Computed values

formula	system	method	remark	isotropic In-115 hyperfine coupling constant of the atom with the largest spin density, charge state +1 [MHz]
an O vacancy near the interface of amorphous Al2O3 on amorphous InGaZn4O7	2.6 Å into the amorphous InGaZn4O7 from interface 2, at a site bonded to 3 In	HSE06 hybrid DFT	one site in one model; this method missed its lab check	1192.4